First-principles data

GeSSe (Imma) was studied in DFT (PBE), where its formation energy equals -0.13 eV per atom.
Within r2SCAN+rVV10, trigonal CdMnS2 (P3m1, no. 156) (remark: not the ground state; doubtful: it includes the strain energy of another functional's geometry) is found to have a formation energy of -0.94 eV per atom.
rhombohedral ordered ZnS0.25Se0.75 (R3m, no. 160) was studied in optB88-vdW, where its formation energy equals -0.79 eV per atom.
cubic Ag3Bi (Pm-3m, no. 221) was studied in SevenNet-l3i5 (machine-learned potential), where its formation energy equals 0.07 eV per atom.
Within PET-MAD-S 1.6 (machine-learned potential), tetragonal Na2AuAlCl6 (P4/mmm, no. 123) is found to have a formation energy of -1.38 eV per atom.
Within MACE-MPA-0 (machine-learned potential), Zr5Mn5Si6 (P31m) is found to have a formation energy of -0.47 eV per atom.
Within PET-MAD-S 1.6 (machine-learned potential), hexagonal Ta2NbN3 (P-6m2, no. 187) is found to have a formation energy of -1.36 eV per atom.
cubic Ti4C3N (Pm-3m, no. 221) was studied in DFT (PBEsol), where its formation energy equals -1.19 eV per atom.
orthorhombic AgCu2Sn (Pmm2, no. 25) was studied in DFT-LDA (remark: doubtful: it includes the strain energy of another functional's geometry), where its formation energy equals 0.05 eV per atom.
Within DFT-LDA, trigonal MgZnBiI (P3m1, no. 156) is found to have a formation energy of -0.20 eV per atom.
tetragonal BiInO2S (I4mm, no. 107) was studied in r2SCAN meta-GGA (remark: doubtful: it includes the strain energy of another functional's geometry), where its formation energy equals -1.09 eV per atom.
monoclinic Sr6FeIr2O12 (C2/m, no. 12) was studied in PBE+U, where its formation energy equals -2.46 eV per atom.
orthorhombic ordered PbS0.75Se0.25 (Imm2, no. 44) was studied in PET-MAD-S 1.6 (machine-learned potential) (remark: doubtful: it includes the strain energy of another functional's geometry), where its formation energy equals -0.66 eV per atom.
trigonal AgAuCu2Sn4 (P3m1, no. 156) was studied in DFT (PBE), where its formation energy equals -0.06 eV per atom.
AuCu3Sn4 (C2/m) was studied in PET-MAD-S 1.6 (machine-learned potential), where its formation energy equals -0.02 eV per atom.
orthorhombic ThCoZn4 (Cmcm, no. 63) was studied in PET-OMat-S (machine-learned potential), where its formation energy equals -0.19 eV per atom.
orthorhombic TiTaSi4 (Amm2, no. 38) was studied in DFT (PBEsol), where its formation energy equals -0.52 eV per atom.
Within DFT (PBEsol), orthorhombic ordered Sn0.5Ge0.25Si0.25 (Pmm2, no. 25) is found to have a formation energy of 0.11 eV per atom.
Within rev-vdW-DF2, tetragonal ZnSnO2 (P4/nmm, no. 129) is found to have a formation energy of -1.30 eV per atom.
TiHf2S4Se2 (P-3m1) was studied in r2SCAN+rVV10 (remark: doubtful: it includes the strain energy of another functional's geometry), where its formation energy equals -1.63 eV per atom.
trigonal Mg3STe2 (P-3m1, no. 164) was studied in optB88-vdW (remark: doubtful: it includes the strain energy of another functional's geometry), where its formation energy equals -1.09 eV per atom.
Within MACE-MPA-0 (machine-learned potential), a 2D slab of HfPtSe2Te2 is found to have a formation energy of -0.67 eV per atom.
Within DFT (PBE), VSiCSn (P3m1) is found to have a formation energy of 0.71 eV per atom.
Within DFT-LDA, InGa2AlO6 (R3) (remark: doubtful: it includes the strain energy of another functional's geometry) is found to have a formation energy of -2.37 eV per atom.
Within PET-OMAD-S (machine-learned potential), Mg3Hg3S5Se (P3m1) is found to have a formation energy of -0.71 eV per atom.
CdHgS2 (R3m) was studied in PBE+D3(BJ) (remark: doubtful: it includes the strain energy of another functional's geometry), where its formation energy equals -0.44 eV per atom.
trigonal ordered Sn0.125Ge0.75Si0.125 (P3m1, no. 156) was studied in DFT-LDA (remark: doubtful: it includes the strain energy of another functional's geometry), where its formation energy equals 0.05 eV per atom.
CsHgFeF6 (Imma) was studied in PBE+U, where its formation energy equals -2.49 eV per atom.
monoclinic In2GeSiO7 (Cm, no. 8) was studied in SevenNet-l3i5 (machine-learned potential), where its formation energy equals -1.94 eV per atom.
trigonal AuSbS2 (P3m1, no. 156) was studied in DFT (PBEsol), where its formation energy equals 0.06 eV per atom.
orthorhombic Be3HgO4 (Amm2, no. 38) was studied in DFT (PBE), where its formation energy equals -1.84 eV per atom.
Within DFT (PBEsol), AgCu5AlSn (R3m) is found to have a formation energy of -0.02 eV per atom.